DFT results

r²SCAN run on cubic perovskite rubidium magnesium trichloride, -0.5% isotropic strain within the (110) plane finished: ε_s = 8